Relaxed structures from a DFT study of these cases:
- P on Si's site with added H near the interface of HfO2/SiO2 on Si(001)
- P on Si's site near the interface of HfO2/SiO2 on Si(001)

They can include metastable forms and reference structures, such as a clean host or a free molecule. Learned potentials proposed many of the starting structures, and made any amorphous part.

A periodic cell (H5Hf33O130PSi121), relaxed in r2SCAN:
290
Lattice="10.8885 0 0 0 10.8885 0 1.0762 -0.3654 37.9438" pbc="T T T"
O 2.862 2.765 0.128
O 8.324 8.133 0.179
Si 9.473 9.283 0.243
Si 4.049 3.882 0.268
Si 1.609 1.758 0.408
Si 2.03 7.072 0.36
Si 4.125 9.41 0.413
Si 7.529 1.81 0.546
Si 7.218 6.983 0.487
Si 9.203 3.593 0.588
Si 0.26 8.166 1.511
Si 2.841 0.077 1.604
Si 5.693 2.8 1.618
Si 8.502 0.036 1.701
Si 3.054 5.491 1.714
Si 5.649 8.207 1.736
Si 0.119 2.784 1.849
Si 8.336 5.398 1.786
Si 4.29 1.415 2.956
Si 9.826 6.809 2.978
Si 1.532 9.549 2.973
Si 7.054 9.588 3.035
Si 6.944 4.106 3.134
Si 1.584 4.181 3.064
Si 4.364 6.826 3.136
Si 9.8 1.309 3.184
Si 8.451 8.185 4.341
Si 5.65 0.069 4.356
Si 8.365 2.718 4.427
Si 2.947 2.768 4.381
Si 0.247 5.508 4.448
Si 2.92 8.229 4.367
Si 0.272 -0.036 4.482
Si 5.684 5.477 4.519
Si 4.266 9.624 5.714
Si 1.612 1.394 5.78
Si 7.002 1.373 5.776
Si 4.29 4.111 5.808
Si 9.752 4.099 5.765
Si 7.139 6.823 5.753
Si 1.599 6.885 5.791
Si 9.745 9.52 5.79
H 4.505 7.006 6.106
Si 5.464 7.995 6.933
Si 8.311 -0.052 7.118
Si 0.208 2.726 7.125
Si 5.643 2.727 7.133
Si 2.955 0.05 7.151
Si 2.938 5.502 7.158
Si 8.422 5.456 7.153
Si 11.09 8.167 7.159
Si 6.908 9.432 8.428
Si 9.69 1.337 8.459
Si 4.322 1.383 8.53
Si 1.566 4.12 8.496
Si 6.989 4.106 8.479
Si 9.745 6.816 8.543
Si 1.589 9.523 8.482
P 4.254 6.777 8.6
Si 5.704 -0.005 9.838
Si 11.052 -0.034 9.822
Si 8.329 2.706 9.844
Si 2.946 2.773 9.838
Si 8.335 8.188 9.846
Si 5.628 5.441 9.898
Si 11.086 5.435 9.886
Si 2.941 8.164 9.898
Si 1.548 1.37 11.072
Si 9.67 4.073 11.194
Si 1.563 6.798 11.238
Si 6.983 6.833 11.225
Si 4.366 9.535 11.201
Si 7.011 1.344 11.274
Si 4.289 4.089 11.29
Si 9.686 9.526 11.252
Si 2.947 0.068 12.399
Si 11.049 2.647 12.434
Si 8.318 5.446 12.572
Si 2.952 5.507 12.627
Si 5.674 8.18 12.647
Si 11.088 8.172 12.58
Si 8.321 -0.043 12.691
Si 5.67 2.713 12.658
Si 1.512 4.03 13.722
Si 1.651 9.597 13.755
Si 4.263 1.299 13.928
Si 9.774 1.317 13.931
Si 9.712 6.805 13.929
Si 6.997 4.109 14.036
Si 4.244 6.916 14.06
Si 6.997 9.483 14.166
Si 2.611 2.506 15.073
Si 10.919 5.176 15.077
Si 0.544 0.176 15.175
Si 8.715 2.958 15.194
Si 3.267 8.769 15.232
Si 5.083 10.397 15.248
Si 5.839 5.759 15.321
Si 8.231 7.84 15.467
O 1.557 1.381 15.622
O 9.828 4.077 15.685
O 7.05 6.758 15.775
H 0.82 5.813 16.154
O 3.051 3.325 16.407
O 8.168 2.177 16.522
H 5.35 -0.05 16.647
O 11.185 10.24 16.576
O 5.094 5.408 16.727
O 2.48 8.649 16.698
O 8.905 8.094 16.952
Si 1.273 9.357 17.549
O 6.468 3.555 17.886
Si 7.849 2.717 18.016
Si 2.582 3.378 17.957
O 10.019 5.909 17.989
O 1.058 3.975 18.074
Si 5.302 4.649 18.13
Si 9.777 7.499 18.198
O 11.216 8.238 18.234
O 9.216 3.468 18.506
O 2.671 1.893 18.564
O 3.816 4.206 18.641
Si 10.492 4.493 18.648
O 1.952 10.258 18.707
O 7.429 1.509 18.978
O 5.937 5.574 19.297
Si 2.062 0.764 19.53
O 8.994 7.741 19.628
O 11.451 1.29 19.895
O 6.661 10.076 19.988
O 10.72 4.748 20.217
Si 7.526 0.551 20.261
O 9.124 0.267 20.434
Si 6.383 5.194 20.811
O 2.929 0.591 20.877
Si 10.383 1.043 21.058
O 7.828 4.537 21.079
Si 9.194 7.998 21.223
Hf 5.994 8.808 21.322
O 5.282 4.161 21.442
O 6.381 6.669 21.51
O 10.367 8.959 21.577
O 7.076 1.215 21.655
O 3.251 5.764 21.665
Hf 9.716 4.474 21.829
O 10.025 2.427 21.901
O 4.141 8.239 21.876
O 9.32 6.588 22.078
O 7.857 8.58 22.055
O 2.848 3.15 22.172
Si 3.886 4.373 22.197
O 1.544 7.701 22.153
O 11.033 0.287 22.339
Si 3.01 7.192 22.37
O 5.384 10.288 22.581
Hf 3.147 1.042 22.791
O 11.29 4.822 23.145
Hf 0.687 9.24 23.123
Hf 7.581 6.647 23.334
O 2.578 9.962 23.288
Hf 6.575 0.857 23.542
O 4.901 1.969 23.586
O 1.586 1.819 23.734
O 6.468 5.019 23.818
O 3.837 4.61 23.853
O 8.858 4.874 23.95
Hf 10.431 1.547 23.961
O 8.405 1.991 24.009
O 3.344 7.217 24.045
O 5.877 7.628 24.034
Hf 4.432 9.204 24.129
Hf 1.842 3.834 24.174
Hf 10.428 6.04 24.734
O 11.459 7.836 24.66
O 10.632 10.609 24.735
O 8.728 7.462 24.787
O 6.217 10.155 24.895
Hf 7.5 3.616 25.012
Hf 5.038 5.934 24.983
O 3.713 0.344 25.055
O 10.997 3.081 25.259
O 6.578 1.68 25.549
O 1.378 5.488 25.466
Hf 4.539 2.209 25.723
O 2.714 3.018 25.9
O 5.585 4.021 25.928
Hf 2.153 7.324 26.009
O 3.713 8.78 26.031
O 6.697 6.282 26.321
O 3.757 6.032 26.507
O 8.599 9.779 26.523
O 9.788 6.004 26.608
Hf 6.815 -0.237 26.76
O 1.453 0.783 26.848
Hf 8.296 7.596 26.783
Hf 10.518 10.428 26.79
O 7.994 3.766 26.903
O 1.278 9.127 26.867
Hf 3.017 10.482 26.904
O 9.922 1.46 27.033
Hf 0.937 2.723 27.159
O 4.688 0.897 27.351
O 6.492 8.823 27.557
Hf 6.507 4.924 27.89
O 9.971 7.955 28.018
O 1.942 6.911 28.069
O 7.264 1.142 28.192
O 10.387 3.922 28.201
O 2.239 3.799 28.319
Hf 8.874 2.504 28.376
O 4.903 3.675 28.451
Hf 3.377 5.48 28.492
O 8.021 6.181 28.546
Hf 9.954 5.863 28.75
O 5.222 6.396 28.845
O 2.77 9.729 28.864
O 10.618 10.342 28.873
Hf 0.833 8.521 28.975
Hf 5.595 1.888 29.204
O 0.924 1.876 29.346
O 7.298 3.481 29.401
Hf 5.763 8.336 29.388
O 5.407 10.494 29.658
O 3.726 1.516 29.896
O 11.068 6.946 30.11
Hf 2.355 2.98 30.201
O 9.278 1.891 30.27
O 2.905 5.121 30.38
O 7.378 8.209 30.367
Hf 3.602 10.372 30.52
Hf 10.898 0.499 30.584
O 9.538 4.677 30.736
O 4.402 8.48 30.886
O 0.924 9.371 30.882
O 5.849 2.513 31.234
Hf 7.927 3.257 31.392
O 1.942 0.869 31.605
O 1.054 3.698 31.652
Si 7.71 8.413 31.935
Si 10.576 4.515 31.956
O 3.502 3.39 32.071
O 7.073 4.939 32.074
Hf 11.165 7.877 32.136
O 9.173 7.854 32.196
O 9.879 0.101 32.273
O 2.396 7.22 32.254
O 7.46 9.962 32.302
Si 4.831 2.606 32.51
Hf 2.514 5.194 32.461
O 7.806 1.717 32.621
O 11.235 5.825 32.62
O 3.207 9.846 32.694
O 6.502 7.6 32.757
Si 8.405 0.256 32.915
O 4.259 1.123 32.879
O 4.725 5.953 32.944
Si 2.744 0.484 32.992
Hf 4.056 7.962 32.955
O 9.757 3.604 33.059
Si 6.375 5.947 33.094
O 5.445 3.321 33.841
O 11.197 8.727 33.925
O 1.926 0.785 34.315
O 2.436 5.213 34.422
O 8.254 0.074 34.537
O 7.185 5.844 34.507
Si 9.982 3.448 34.721
O 3.413 7.633 34.811
O 11.508 2.893 35.057
O 8.787 2.518 35.246
O 9.257 7.473 35.235
O 3.488 2.55 35.32
O 9.637 4.921 35.277
Si 1.956 1.968 35.438
Si 5.115 2.81 35.371
Si 2.443 6.468 35.44
Si 10.753 8.148 35.357
O 6.2 1.582 35.526
Si 8.485 6.068 35.471
Si 7.812 1.249 35.553
O 11.823 6.993 35.731
O 5.44 3.828 36.604
O 10.804 9.239 36.59
O 1.865 1.287 36.906
O 2.883 5.906 36.902
O 8.174 0.782 37.047
O 7.869 6.001 36.974
H 10.777 3.644 37.205
H 5.857 9.621 37.152
O 4.123 7.91 37.866

A periodic cell (H5Hf33O130PSi121), relaxed in r2SCAN:
290
Lattice="10.8885 0 0 0 10.8885 0 1.0762 -0.3654 37.9438" pbc="T T T"
O 2.842 2.765 0.114
O 8.298 8.139 0.165
Si 9.443 9.294 0.234
Si 4.019 3.894 0.256
Si 1.582 1.766 0.395
Si 1.983 7.08 0.362
Si 4.083 9.422 0.403
Si 7.5 1.824 0.549
Si 7.175 7.001 0.462
Si 9.173 3.604 0.585
Si 0.216 8.178 1.524
Si 2.812 0.093 1.599
Si 5.664 2.828 1.617
Si 8.475 0.045 1.694
Si 3.013 5.493 1.7
Si 5.618 8.227 1.719
Si 0.093 2.79 1.837
Si 8.276 5.412 1.76
Si 4.252 1.451 2.942
Si 9.729 6.831 2.96
Si 1.514 9.562 2.976
Si 7.013 9.611 3.024
Si 6.919 4.127 3.144
Si 1.54 4.196 3.053
Si 4.329 6.834 3.106
Si 9.775 1.318 3.178
Si 5.612 0.101 4.323
Si 8.343 2.727 4.432
Si 2.915 2.793 4.377
Si 0.153 5.523 4.383
Si 2.897 8.219 4.358
Si 8.368 8.198 4.365
Si 0.247 -0.026 4.484
Si 5.635 5.495 4.513
Si 1.51 6.864 5.711
Si 4.281 9.616 5.689
Si 1.606 1.4 5.778
Si 6.97 1.382 5.768
Si 4.268 4.117 5.817
Si 9.727 4.115 5.764
Si 7.04 6.837 5.814
Si 9.723 9.515 5.785
Si 2.949 0.035 7.143
Si 8.347 0.005 7.104
Si 5.645 2.744 7.147
Si 0.226 2.761 7.124
Si 2.844 5.516 7.061
Si 11.088 8.175 7.148
Si 5.641 8.281 7.056
Si 8.389 5.454 7.173
P 3.79 7.355 7.966
Si 4.319 1.381 8.517
Si 9.723 1.37 8.47
Si 7.055 4.035 8.515
Si 1.595 4.136 8.511
Si 9.752 6.813 8.531
Si 7.023 9.536 8.517
Si 1.539 9.57 8.486
H 4.896 6.084 9.193
Si 11.038 -0.002 9.825
Si 2.909 8.239 9.829
Si 5.704 0.029 9.87
Si 8.383 2.681 9.868
Si 2.982 2.778 9.853
Si 11.104 5.442 9.886
Si 8.373 8.158 9.887
Si 5.814 5.26 10.042
Si 1.585 1.358 11.075
Si 9.718 4.064 11.213
Si 1.637 6.784 11.202
Si 4.394 9.498 11.184
Si 7.056 1.331 11.303
Si 7.065 6.781 11.287
Si 9.726 9.517 11.269
Si 4.359 4.006 11.358
Si 2.995 0.046 12.396
Si 11.097 2.632 12.445
Si 8.409 5.436 12.632
Si 3.008 5.479 12.611
Si 5.709 8.148 12.64
Si 11.155 8.151 12.569
Si 8.354 -0.071 12.711
Si 5.716 2.654 12.727
Si 1.565 4.015 13.723
Si 1.698 9.583 13.756
Si 9.81 1.303 13.935
Si 4.305 1.243 13.968
Si 9.806 6.795 13.967
Si 7.051 4.088 14.061
Si 4.279 6.89 14.056
Si 7.023 9.452 14.171
Si 2.65 2.482 15.079
Si 10.997 5.154 15.111
Si 0.578 0.158 15.173
Si 8.771 2.945 15.214
Si 3.295 8.732 15.241
Si 5.88 5.742 15.321
Si 5.114 10.342 15.282
Si 8.276 7.822 15.469
O 1.581 1.368 15.628
O 9.892 4.057 15.704
O 7.101 6.731 15.768
H 0.91 5.755 16.198
O 3.074 3.31 16.414
O 8.222 2.16 16.541
O 11.214 10.217 16.57
H 5.387 -0.112 16.682
O 5.121 5.411 16.727
O 2.496 8.612 16.703
O 8.927 8.088 16.962
Si 1.297 9.337 17.55
O 6.503 3.557 17.867
Si 7.877 2.712 18.022
Si 2.608 3.366 17.964
O 10.045 5.9 17.99
O 1.086 3.963 18.096
Si 5.33 4.641 18.123
Si 9.798 7.49 18.205
O 11.236 8.23 18.249
O 9.24 3.463 18.527
O 2.697 1.88 18.572
O 3.848 4.193 18.64
Si 10.518 4.488 18.658
O 1.979 10.246 18.703
O 7.434 1.515 18.988
O 5.96 5.564 19.297
Si 2.079 0.75 19.53
O 9.008 7.726 19.632
O 0.577 1.275 19.889
O 6.67 10.073 19.987
O 10.738 4.756 20.227
Si 7.536 0.547 20.263
O 9.135 0.264 20.431
Si 6.389 5.188 20.814
O 2.939 0.578 20.882
Si 10.396 1.037 21.052
O 7.833 4.533 21.09
Si 9.2 7.991 21.225
Hf 5.998 8.805 21.319
O 5.284 4.157 21.443
O 6.382 6.664 21.511
O 10.368 8.959 21.58
O 7.088 1.207 21.658
O 3.253 5.761 21.664
Hf 9.722 4.47 21.83
O 10.035 2.423 21.894
O 4.144 8.236 21.877
O 9.327 6.585 22.085
O 7.86 8.572 22.053
O 2.849 3.146 22.169
Si 3.887 4.368 22.195
O 1.547 7.699 22.151
O 11.044 0.285 22.336
Si 3.012 7.189 22.368
O 5.39 10.283 22.58
Hf 3.147 1.039 22.794
O 11.291 4.821 23.148
Hf 0.69 9.238 23.122
Hf 7.582 6.643 23.332
O 2.581 9.958 23.29
Hf 6.577 0.854 23.542
O 4.903 1.966 23.583
O 1.587 1.819 23.736
O 6.467 5.016 23.82
O 3.837 4.605 23.853
Hf 10.432 1.545 23.956
O 8.407 1.991 24.007
O 8.858 4.871 23.952
O 3.345 7.213 24.044
O 5.877 7.625 24.034
Hf 4.434 9.2 24.126
Hf 1.842 3.834 24.176
Hf 10.426 6.04 24.734
O 11.458 7.835 24.659
O 10.628 10.608 24.731
O 8.726 7.462 24.787
O 6.213 10.154 24.896
Hf 7.5 3.615 25.011
Hf 5.036 5.933 24.982
O 3.71 0.348 25.052
O 10.994 3.08 25.257
O 6.578 1.679 25.548
O 1.375 5.487 25.469
Hf 4.538 2.211 25.719
O 2.712 3.018 25.901
O 5.584 4.021 25.929
Hf 2.151 7.325 26.009
O 3.709 8.782 26.028
O 6.692 6.284 26.321
O 3.755 6.032 26.506
O 8.593 9.78 26.521
O 9.783 6.004 26.608
Hf 6.811 -0.234 26.76
O 1.445 0.784 26.845
Hf 8.291 7.597 26.781
Hf 10.513 10.429 26.787
O 7.99 3.769 26.904
O 1.273 9.13 26.863
Hf 3.011 10.485 26.898
O 9.914 1.462 27.03
Hf 0.93 2.724 27.157
O 4.682 0.901 27.349
O 6.484 8.826 27.555
Hf 6.501 4.927 27.889
O 9.966 7.957 28.014
O 1.939 6.914 28.067
O 7.256 1.143 28.192
O 10.381 3.923 28.2
O 2.23 3.802 28.317
Hf 8.867 2.505 28.374
O 4.894 3.682 28.45
Hf 3.372 5.48 28.491
O 8.015 6.185 28.544
Hf 9.947 5.865 28.747
O 5.216 6.4 28.846
O 2.762 9.733 28.86
O 10.609 10.345 28.869
Hf 0.827 8.524 28.971
Hf 5.585 1.891 29.2
O 0.911 1.878 29.342
O 7.288 3.482 29.397
Hf 5.751 8.342 29.384
O 5.396 10.5 29.656
O 3.714 1.522 29.891
O 11.06 6.949 30.107
Hf 2.34 2.982 30.199
O 9.267 1.895 30.269
O 2.89 5.126 30.377
O 7.369 8.223 30.36
Hf 3.591 10.378 30.515
Hf 10.885 0.502 30.58
O 9.525 4.681 30.732
O 4.388 8.486 30.883
O 0.912 9.376 30.878
O 5.837 2.515 31.23
Hf 7.915 3.26 31.387
O 1.929 0.874 31.597
O 1.039 3.702 31.651
Si 7.697 8.419 31.929
Si 10.562 4.521 31.952
O 3.487 3.394 32.065
O 7.052 4.944 32.055
Hf 11.151 7.882 32.13
O 9.157 7.856 32.191
O 9.865 0.106 32.271
O 2.379 7.227 32.251
O 7.447 9.966 32.307
Si 4.816 2.611 32.503
Hf 2.5 5.199 32.456
O 7.793 1.722 32.62
O 11.221 5.83 32.617
O 6.483 7.605 32.742
O 3.191 9.852 32.692
Si 8.392 0.262 32.916
O 4.244 1.129 32.876
O 4.705 5.958 32.933
Hf 4.04 7.969 32.95
Si 2.729 0.49 32.986
O 9.736 3.614 33.055
Si 6.356 5.951 33.075
O 5.428 3.33 33.833
O 11.179 8.741 33.916
O 1.904 0.796 34.304
O 2.421 5.22 34.418
O 8.24 0.085 34.539
O 7.169 5.847 34.485
Si 9.96 3.46 34.717
O 3.398 7.639 34.808
O 11.486 2.905 35.052
O 8.765 2.532 35.245
O 9.237 7.487 35.219
O 3.466 2.56 35.309
O 9.617 4.934 35.273
Si 10.733 8.16 35.345
Si 1.934 1.979 35.426
Si 5.092 2.82 35.361
Si 2.422 6.477 35.433
O 6.177 1.593 35.519
Si 8.463 6.082 35.452
Si 7.79 1.263 35.55
O 11.801 7.004 35.718
O 5.414 3.841 36.593
O 10.781 9.249 36.582
O 1.841 1.296 36.893
O 2.848 5.918 36.901
O 7.829 6.027 36.947
O 8.14 0.802 37.049
H 5.805 9.624 37.132
H 10.738 3.657 37.199
O 4.067 7.928 37.876

A periodic cell (H5Hf33O130PSi121), relaxed in r2SCAN:
290
Lattice="10.8885 0 0 0 10.8885 0 1.0762 -0.3654 37.9438" pbc="T T T"
O 2.862 2.731 0.134
O 8.328 8.116 0.186
Si 4.043 3.854 0.276
Si 9.472 9.272 0.25
Si 1.598 1.736 0.408
Si 2.014 7.047 0.358
Si 4.112 9.387 0.4
Si 7.213 6.973 0.486
Si 7.521 1.801 0.552
Si 9.191 3.582 0.589
Si 0.256 8.15 1.527
Si 2.833 0.048 1.597
Si 5.684 2.778 1.642
Si 8.493 0.025 1.701
Si 3.036 5.464 1.707
Si 5.643 8.2 1.729
Si 0.107 2.769 1.843
Si 8.323 5.387 1.787
Si 4.281 1.368 2.962
Si 9.806 6.795 2.986
Si 1.535 9.535 2.989
Si 7.047 9.574 3.033
Si 6.936 4.106 3.146
Si 1.572 4.157 3.059
Si 4.351 6.807 3.112
Si 9.79 1.3 3.185
Si 8.423 8.17 4.349
Si 5.641 0.022 4.38
Si 2.936 2.729 4.356
Si 8.355 2.709 4.435
Si 0.233 5.489 4.44
Si 2.92 8.192 4.374
Si 5.652 5.471 4.517
Si 0.262 10.842 4.487
Si 1.613 1.376 5.781
Si 6.987 1.364 5.779
Si 4.261 4.07 5.775
Si 9.742 4.095 5.772
Si 7.077 6.836 5.778
Si 1.568 6.873 5.787
Si 9.74 9.502 5.788
Si 4.267 9.556 5.765
Si 8.365 -0.004 7.106
Si 0.223 2.733 7.124
Si 5.637 2.729 7.131
Si 2.89 5.445 7.099
Si 5.698 8.224 7.098
Si 2.939 0.023 7.167
Si 8.4 5.457 7.155
Si 0.208 8.18 7.171
H 5.467 5.655 7.42
P 4.535 6.579 8.267
Si 4.32 1.379 8.52
Si 9.728 1.356 8.478
Si 1.56 4.123 8.512
Si 7 4.089 8.478
Si 9.752 6.809 8.533
Si 1.597 9.51 8.519
Si 7.027 9.557 8.523
Si 11.067 -0.028 9.825
Si 8.354 2.704 9.839
Si 2.959 2.781 9.839
Si 3.031 8.1 9.755
Si 5.685 0.027 9.883
Si 5.683 5.417 9.91
Si 11.101 5.457 9.899
Si 8.375 8.178 9.88
Si 1.56 1.38 11.076
Si 9.681 4.084 11.192
Si 1.616 6.85 11.187
Si 6.986 6.843 11.242
Si 4.33 9.508 11.167
Si 7.032 1.365 11.284
Si 4.293 4.112 11.294
Si 9.71 9.543 11.27
Si 2.968 0.073 12.39
Si 11.06 2.661 12.435
Si 2.947 5.534 12.611
Si 8.335 5.458 12.576
Si 5.666 8.204 12.637
Si 11.121 8.173 12.568
Si 8.329 -0.034 12.7
Si 5.679 2.733 12.658
Si 1.523 4.048 13.717
Si 1.667 9.61 13.749
Si 4.273 1.311 13.921
Si 9.786 1.329 13.931
Si 9.732 6.822 13.925
Si 7.008 4.123 14.035
Si 4.25 6.927 14.052
Si 6.999 9.492 14.164
Si 2.624 2.522 15.065
Si 10.929 5.188 15.077
Si 0.558 0.188 15.168
Si 8.726 2.97 15.194
Si 3.277 8.781 15.228
Si 5.091 10.412 15.247
Si 5.845 5.771 15.315
Si 8.239 7.849 15.46
O 1.569 1.394 15.614
O 9.837 4.09 15.687
O 7.06 6.766 15.769
H 0.831 5.821 16.157
O 3.056 3.337 16.405
O 8.175 2.189 16.52
H 5.359 -0.033 16.646
O 11.197 10.253 16.57
O 5.103 5.42 16.724
O 2.488 8.657 16.695
O 8.911 8.104 16.948
Si 1.28 9.367 17.543
O 6.47 3.561 17.886
Si 7.852 2.726 18.013
Si 2.586 3.389 17.953
O 10.025 5.92 17.988
O 1.061 3.984 18.074
Si 5.306 4.658 18.125
Si 9.782 7.511 18.193
O 11.221 8.25 18.23
O 9.217 3.48 18.506
O 2.675 1.904 18.563
O 3.82 4.218 18.638
Si 10.496 4.503 18.644
O 1.959 10.267 18.704
O 7.436 1.517 18.976
O 5.941 5.582 19.295
Si 2.066 0.772 19.525
O 8.999 7.75 19.625
O 0.565 1.297 19.891
O 6.663 10.084 19.985
O 10.723 4.756 20.216
Si 7.529 0.558 20.258
O 9.127 0.272 20.434
Si 6.383 5.198 20.808
O 2.932 0.599 20.874
Si 10.387 1.048 21.054
O 7.828 4.542 21.08
Si 9.194 8.003 21.22
Hf 5.995 8.812 21.315
O 5.281 4.165 21.439
O 6.379 6.672 21.51
O 10.365 8.965 21.581
O 7.078 1.22 21.652
O 3.251 5.769 21.663
Hf 9.717 4.479 21.825
O 10.027 2.431 21.899
O 4.143 8.244 21.881
O 9.32 6.593 22.076
O 7.855 8.583 22.052
O 2.847 3.155 22.17
Si 3.886 4.377 22.194
O 1.545 7.706 22.151
O 11.039 0.292 22.335
Si 3.01 7.196 22.369
O 5.388 10.29 22.578
Hf 3.146 1.046 22.787
O 11.289 4.826 23.144
Hf 0.688 9.245 23.121
Hf 7.58 6.649 23.33
O 2.58 9.968 23.287
Hf 6.575 0.861 23.538
O 4.9 1.97 23.584
O 1.586 1.824 23.734
O 6.467 5.021 23.819
O 3.837 4.613 23.851
O 8.857 4.877 23.949
Hf 10.431 1.551 23.956
O 8.405 1.994 24.008
O 3.343 7.219 24.045
O 5.877 7.628 24.037
Hf 4.434 9.205 24.125
Hf 1.842 3.839 24.172
Hf 10.426 6.043 24.732
O 11.458 7.84 24.658
O 10.631 10.613 24.732
O 8.726 7.464 24.786
O 6.216 10.157 24.893
Hf 7.501 3.619 25.011
Hf 5.037 5.936 24.983
O 3.713 0.347 25.057
O 10.995 3.084 25.257
O 6.577 1.682 25.547
O 1.376 5.491 25.466
Hf 4.538 2.21 25.721
O 2.713 3.021 25.898
O 5.584 4.023 25.929
Hf 2.152 7.327 26.007
O 3.712 8.782 26.029
O 6.696 6.283 26.323
O 3.756 6.034 26.506
O 8.6 9.779 26.521
O 9.786 6.004 26.607
Hf 6.816 -0.235 26.757
O 1.452 0.785 26.848
Hf 8.295 7.596 26.782
Hf 10.518 10.431 26.786
O 7.992 3.767 26.904
O 1.277 9.129 26.866
Hf 3.017 10.483 26.902
O 9.92 1.462 27.032
Hf 0.934 2.724 27.155
O 4.686 0.899 27.352
O 6.491 8.826 27.557
Hf 6.505 4.924 27.89
O 9.969 7.953 28.018
O 1.94 6.912 28.068
O 7.262 1.141 28.191
O 10.385 3.923 28.201
O 2.236 3.8 28.317
Hf 8.872 2.504 28.376
O 4.9 3.676 28.452
Hf 3.374 5.48 28.49
O 8.019 6.18 28.547
Hf 9.951 5.864 28.748
O 5.219 6.397 28.845
O 2.768 9.728 28.864
O 10.616 10.342 28.871
Hf 0.83 8.521 28.974
Hf 5.593 1.887 29.203
O 0.921 1.876 29.346
O 7.294 3.479 29.402
Hf 5.76 8.337 29.387
O 5.404 10.494 29.659
O 3.723 1.515 29.896
O 11.064 6.946 30.111
Hf 2.352 2.979 30.198
O 9.274 1.889 30.27
O 2.901 5.121 30.378
O 7.374 8.21 30.368
Hf 3.599 10.371 30.519
Hf 10.895 0.498 30.581
O 9.533 4.673 30.739
O 4.399 8.479 30.888
O 0.919 9.37 30.882
O 5.847 2.509 31.236
Hf 7.924 3.253 31.392
O 1.938 0.866 31.604
O 1.051 3.697 31.651
Si 7.706 8.411 31.936
Si 10.572 4.512 31.956
O 3.499 3.389 32.068
O 7.069 4.935 32.076
Hf 11.16 7.876 32.135
O 9.168 7.851 32.198
O 9.877 0.098 32.272
O 2.391 7.22 32.255
O 7.457 9.96 32.308
Si 4.826 2.605 32.511
Hf 2.51 5.193 32.456
O 7.805 1.715 32.625
O 11.231 5.824 32.619
O 3.203 9.844 32.697
O 6.498 7.597 32.757
Si 8.404 0.253 32.917
O 4.253 1.123 32.883
O 4.72 5.951 32.943
Si 2.739 0.482 32.991
Hf 4.051 7.96 32.956
O 9.756 3.599 33.062
Si 6.37 5.944 33.092
O 5.436 3.319 33.845
O 11.191 8.725 33.927
O 1.919 0.783 34.314
O 2.43 5.204 34.418
O 8.259 0.072 34.541
O 7.179 5.841 34.507
Si 9.977 3.445 34.722
O 3.407 7.623 34.813
O 11.502 2.888 35.065
O 9.251 7.472 35.239
O 3.481 2.543 35.327
O 8.781 2.518 35.252
O 9.633 4.92 35.276
Si 1.95 1.962 35.439
Si 5.108 2.8 35.372
Si 2.434 6.458 35.436
Si 10.749 8.143 35.357
O 6.193 1.571 35.518
Si 8.48 6.065 35.469
Si 7.807 1.247 35.553
O 11.815 6.985 35.728
O 5.438 3.806 36.615
O 10.804 9.229 36.597
O 1.858 1.273 36.905
O 2.864 5.888 36.899
O 7.864 5.995 36.972
O 8.156 0.785 37.052
H 5.837 9.597 37.135
H 10.755 3.644 37.205
O 4.114 7.88 37.865
